PBEsol gives Zr migration by the vacancy mechanism in hexagonal La2O3 (P-3m1) (path: the lowest for long-range travel within one plane, on La's site, paired with a vacancy of La, charge -2) (remark: a rival form or path lies close; not checked against measurements) a lowest eigenvalue of the saddle-point elastic dipole tensor relative to the orientation-averaged ground state (positive for lattice expansion) of 3.6 eV, an intermediate principal value of the saddle-point elastic dipole tensor relative to the orientation-averaged ground state (positive = expansive) of 6.4 eV and a largest principal value of the saddle-point elastic dipole tensor relative to the orientationally averaged ground-state dipole tensor (positive for lattice expansion) of 8.2 eV.
PBEsol gives He hopping between interstitial positions in monoclinic HfO2 (path: the lowest for long-range travel within one plane, charge 0) (remark: not checked against measurements) a lowest eigenvalue of the saddle-point elastic dipole tensor relative to the orientation-averaged ground state (positive for lattice expansion) of 1.2 eV, an intermediate principal value of the saddle-point elastic dipole tensor relative to the orientation-averaged ground state (positive = expansive) of 6.7 eV and a largest principal value of the saddle-point elastic dipole tensor relative to the orientationally averaged ground-state dipole tensor (positive for lattice expansion) of 9.8 eV.
HSE06 gives the Ge–vacancy pair moving on the C sublattice in C (Fd-3m) (path: the lowest for long-range travel, charge -2) (remark: the same calculation in r2SCAN missed its lab check) a lowest eigenvalue of the saddle-point elastic dipole tensor relative to the orientation-averaged ground state (positive for lattice expansion) of -24.8 eV, an intermediate principal value of the saddle-point elastic dipole tensor relative to the orientation-averaged ground state (positive = expansive) of 24.4 eV and a largest principal value of the saddle-point elastic dipole tensor relative to the orientationally averaged ground-state dipole tensor (positive for lattice expansion) of 46.1 eV.
RPBE predicts that C hopping between interstitial positions in C54-TiSi2 (path: the lowest for long-range travel along one line) (remark: a rival form or path lies close; not checked against measurements) has a lowest eigenvalue of the saddle-point elastic dipole tensor relative to the orientation-averaged ground state (positive for lattice expansion) of -10.8 eV, an intermediate principal value of the saddle-point elastic dipole tensor relative to the orientation-averaged ground state (positive = expansive) of 4.6 eV and a largest principal value of the saddle-point elastic dipole tensor relative to the orientationally averaged ground-state dipole tensor (positive for lattice expansion) of 16.3 eV.
RPBE gives B hopping between interstitial positions in hcp Co (path: the lowest for long-range travel within one plane) (remark: this method missed its lab check) a lowest eigenvalue of the saddle-point elastic dipole tensor relative to the orientation-averaged ground state (positive for lattice expansion) of -4.1 eV, an intermediate principal value of the saddle-point elastic dipole tensor relative to the orientation-averaged ground state (positive = expansive) of 0.1 eV and a largest principal value of the saddle-point elastic dipole tensor relative to the orientationally averaged ground-state dipole tensor (positive for lattice expansion) of 9.4 eV.
PBEsol gives Ru hopping between interstitial positions in beta-SiC (path: the lowest for long-range travel, charge +2) (remark: a rival form or path lies close; not checked against measurements) a lowest eigenvalue of the saddle-point elastic dipole tensor relative to the orientation-averaged ground state (positive for lattice expansion) of -3.2 eV, an intermediate principal value of the saddle-point elastic dipole tensor relative to the orientation-averaged ground state (positive = expansive) of 3.1 eV and a largest principal value of the saddle-point elastic dipole tensor relative to the orientationally averaged ground-state dipole tensor (positive for lattice expansion) of 12.0 eV.
RPBE predicts that N migration by the interstitial mechanism in Rh (Fm-3m) (path: the lowest for long-range travel) (remark: the same calculation in PBEsol missed its lab check) has a lowest eigenvalue of the saddle-point elastic dipole tensor relative to the orientation-averaged ground state (positive for lattice expansion) of -3.1 eV, an intermediate principal value of the saddle-point elastic dipole tensor relative to the orientation-averaged ground state (positive = expansive) of 8.3 eV and a largest principal value of the saddle-point elastic dipole tensor relative to the orientationally averaged ground-state dipole tensor (positive for lattice expansion) of 8.3 eV.
PBEsol gives Li hopping between interstitial positions in tetragonal rutile SnO2 (path: the lowest for long-range travel along one line, charge +1) (remark: not checked against measurements) a lowest eigenvalue of the saddle-point elastic dipole tensor relative to the orientation-averaged ground state (positive for lattice expansion) of -2.3 eV, an intermediate principal value of the saddle-point elastic dipole tensor relative to the orientation-averaged ground state (positive = expansive) of -1.9 eV and a largest principal value of the saddle-point elastic dipole tensor relative to the orientationally averaged ground-state dipole tensor (positive for lattice expansion) of 1.1 eV.
r2SCAN predicts that Ga hopping between interstitial positions in w-AlN (path: the lowest for long-range travel within one plane, charge +1) (remark: a rival form or path lies close; not checked against measurements) has a lowest eigenvalue of the saddle-point elastic dipole tensor relative to the orientation-averaged ground state (positive for lattice expansion) of -1.2 eV, an intermediate principal value of the saddle-point elastic dipole tensor relative to the orientation-averaged ground state (positive = expansive) of 2.0 eV and a largest principal value of the saddle-point elastic dipole tensor relative to the orientationally averaged ground-state dipole tensor (positive for lattice expansion) of 5.5 eV.
r2SCAN gives F hopping between interstitial positions in HfSiO4 (I4_1/amd) (path: the lowest for long-range travel along one line, charge +1) (remark: a rival form or path lies close; not checked against measurements) a lowest eigenvalue of the saddle-point elastic dipole tensor relative to the orientation-averaged ground state (positive for lattice expansion) of -13.6 eV, an intermediate principal value of the saddle-point elastic dipole tensor relative to the orientation-averaged ground state (positive = expansive) of -5.9 eV and a largest principal value of the saddle-point elastic dipole tensor relative to the orientationally averaged ground-state dipole tensor (positive for lattice expansion) of -0.9 eV.
PBEsol predicts that O migration by the interstitial mechanism in hcp Ru (P63/mmc) (path: the lowest for long-range travel along one line) (remark: this method missed its lab check) has a lowest eigenvalue of the saddle-point elastic dipole tensor relative to the orientation-averaged ground state (positive for lattice expansion) of -21.2 eV, an intermediate principal value of the saddle-point elastic dipole tensor relative to the orientation-averaged ground state (positive = expansive) of 9.8 eV and a largest principal value of the saddle-point elastic dipole tensor relative to the orientationally averaged ground-state dipole tensor (positive for lattice expansion) of 9.8 eV.
PBEsol gives Pd migration by the interstitial mechanism in diamond cubic Si (Fd-3m) (path: the lowest for long-range travel, charge 0) (remark: the same calculation in r2SCAN missed its lab check) a lowest eigenvalue of the saddle-point elastic dipole tensor relative to the orientation-averaged ground state (positive for lattice expansion) of 1.4 eV, an intermediate principal value of the saddle-point elastic dipole tensor relative to the orientation-averaged ground state (positive = expansive) of 3.8 eV and a largest principal value of the saddle-point elastic dipole tensor relative to the orientationally averaged ground-state dipole tensor (positive for lattice expansion) of 3.8 eV.
HSE06 gives H hopping between interstitial positions in sphalerite ZnTe (path: the lowest for long-range travel, charge +1) (remark: a rival form or path lies close; not checked against measurements) a lowest eigenvalue of the saddle-point elastic dipole tensor relative to the orientation-averaged ground state (positive for lattice expansion) of -5.2 eV, an intermediate principal value of the saddle-point elastic dipole tensor relative to the orientation-averaged ground state (positive = expansive) of -1.0 eV and a largest principal value of the saddle-point elastic dipole tensor relative to the orientationally averaged ground-state dipole tensor (positive for lattice expansion) of -1.0 eV.
HSE06 gives Au migration by the interstitial mechanism in InGaZnO4 (P2/m) (with its cations ordered, path: the lowest for long-range travel along one line, charge +1) (remark: depends on the cell's size; a rival form or path lies close; not checked against measurements) a lowest eigenvalue of the saddle-point elastic dipole tensor relative to the orientation-averaged ground state (positive for lattice expansion) of -16.1 eV, an intermediate principal value of the saddle-point elastic dipole tensor relative to the orientation-averaged ground state (positive = expansive) of -4.4 eV and a largest principal value of the saddle-point elastic dipole tensor relative to the orientationally averaged ground-state dipole tensor (positive for lattice expansion) of 1.7 eV.
HSE06 predicts that Br hopping between interstitial positions in β-Ga2O3 (path: the lowest for long-range travel along one line, charge +1) (remark: not checked against measurements) has a lowest eigenvalue of the saddle-point elastic dipole tensor relative to the orientation-averaged ground state (positive for lattice expansion) of -10.3 eV, an intermediate principal value of the saddle-point elastic dipole tensor relative to the orientation-averaged ground state (positive = expansive) of -5.9 eV and a largest principal value of the saddle-point elastic dipole tensor relative to the orientationally averaged ground-state dipole tensor (positive for lattice expansion) of 3.4 eV.
PBEsol gives B hopping between interstitial positions in fcc Cu (path: the lowest for long-range travel) (remark: this method missed its lab check) a lowest eigenvalue of the saddle-point elastic dipole tensor relative to the orientation-averaged ground state (positive for lattice expansion) of -6.3 eV, an intermediate principal value of the saddle-point elastic dipole tensor relative to the orientation-averaged ground state (positive = expansive) of -1.2 eV and a largest principal value of the saddle-point elastic dipole tensor relative to the orientationally averaged ground-state dipole tensor (positive for lattice expansion) of 12.5 eV.
r2SCAN predicts that C hopping between interstitial positions in rutile GeO2 (path: the lowest for long-range travel, charge +2) (remark: not checked against measurements) has a lowest eigenvalue of the saddle-point elastic dipole tensor relative to the orientation-averaged ground state (positive for lattice expansion) of -3.7 eV, an intermediate principal value of the saddle-point elastic dipole tensor relative to the orientation-averaged ground state (positive = expansive) of -0.6 eV and a largest principal value of the saddle-point elastic dipole tensor relative to the orientationally averaged ground-state dipole tensor (positive for lattice expansion) of 12.5 eV.
r2SCAN predicts that the S–vacancy pair moving on the O sublattice in quartz (SiO2) (P3_221) (path: the lowest for long-range travel along one line, charge 0) (remark: a rival form or path lies close; not checked against measurements) has a lowest eigenvalue of the saddle-point elastic dipole tensor relative to the orientation-averaged ground state (positive for lattice expansion) of -12.1 eV, an intermediate principal value of the saddle-point elastic dipole tensor relative to the orientation-averaged ground state (positive = expansive) of 5.3 eV and a largest principal value of the saddle-point elastic dipole tensor relative to the orientationally averaged ground-state dipole tensor (positive for lattice expansion) of 7.4 eV.
r2SCAN gives Si hopping between interstitial positions in alpha-Al2O3 (path: the lowest for long-range travel, charge +4) (remark: depends on the cell's size; a rival form or path lies close; not checked against measurements) a lowest eigenvalue of the saddle-point elastic dipole tensor relative to the orientation-averaged ground state (positive for lattice expansion) of 1.2 eV, an intermediate principal value of the saddle-point elastic dipole tensor relative to the orientation-averaged ground state (positive = expansive) of 9.4 eV and a largest principal value of the saddle-point elastic dipole tensor relative to the orientationally averaged ground-state dipole tensor (positive for lattice expansion) of 17.3 eV.
HSE06 gives P hopping between interstitial positions in sphalerite (ZnS) (path: the lowest for long-range travel, charge -1) (remark: a rival form or path lies close; not checked against measurements) a lowest eigenvalue of the saddle-point elastic dipole tensor relative to the orientation-averaged ground state (positive for lattice expansion) of -4.9 eV, an intermediate principal value of the saddle-point elastic dipole tensor relative to the orientation-averaged ground state (positive = expansive) of 1.6 eV and a largest principal value of the saddle-point elastic dipole tensor relative to the orientationally averaged ground-state dipole tensor (positive for lattice expansion) of 4.2 eV.
HSE06 predicts that Ga hopping between interstitial positions in B1 MgO (path: the lowest for long-range travel, charge +3) (remark: a rival form or path lies close; not checked against measurements) has a lowest eigenvalue of the saddle-point elastic dipole tensor relative to the orientation-averaged ground state (positive for lattice expansion) of -18.4 eV, an intermediate principal value of the saddle-point elastic dipole tensor relative to the orientation-averaged ground state (positive = expansive) of 9.5 eV and a largest principal value of the saddle-point elastic dipole tensor relative to the orientationally averaged ground-state dipole tensor (positive for lattice expansion) of 10.9 eV.
HSE06 gives Ge hopping between interstitial positions in Si2N2O (Cmc2_1) (path: the lowest for long-range travel along one line, charge +2) (remark: not checked against measurements) a lowest eigenvalue of the saddle-point elastic dipole tensor relative to the orientation-averaged ground state (positive for lattice expansion) of -1.2 eV, an intermediate principal value of the saddle-point elastic dipole tensor relative to the orientation-averaged ground state (positive = expansive) of -1.2 eV and a largest principal value of the saddle-point elastic dipole tensor relative to the orientationally averaged ground-state dipole tensor (positive for lattice expansion) of 9.6 eV.
PBEsol predicts that He migration by the interstitial mechanism in diamond-cubic Ge (Fd-3m) (path: the lowest for long-range travel, charge 0) (remark: the same calculation in r2SCAN missed its lab check) has a lowest eigenvalue of the saddle-point elastic dipole tensor relative to the orientation-averaged ground state (positive for lattice expansion) of -1.9 eV, an intermediate principal value of the saddle-point elastic dipole tensor relative to the orientation-averaged ground state (positive = expansive) of 2.6 eV and a largest principal value of the saddle-point elastic dipole tensor relative to the orientationally averaged ground-state dipole tensor (positive for lattice expansion) of 2.6 eV.
PBEsol predicts that Ca hopping between interstitial positions in wurtzite GaN (P6_3mc) (path: the lowest for long-range travel within one plane, charge +2) (remark: not checked against measurements) has a lowest eigenvalue of the saddle-point elastic dipole tensor relative to the orientation-averaged ground state (positive for lattice expansion) of -6.1 eV, an intermediate principal value of the saddle-point elastic dipole tensor relative to the orientation-averaged ground state (positive = expansive) of -5.9 eV and a largest principal value of the saddle-point elastic dipole tensor relative to the orientationally averaged ground-state dipole tensor (positive for lattice expansion) of 18.9 eV.